Simulation summary

SiC (P63mc), C vacancy at the Si core of the Frank partial of vacancy type, 4H polytype, Burgers vector 1/4[0001], line along ⟨11-20⟩, fault plane (0001), lowest core structure found, one defect per 12.3 Å of line by r2SCAN -> lowest-energy site to core center distance (q = 0) 0.8 angstrom, excess Voronoi volume of its most stable site in the clean dislocation core, for charge state 0 8.6 %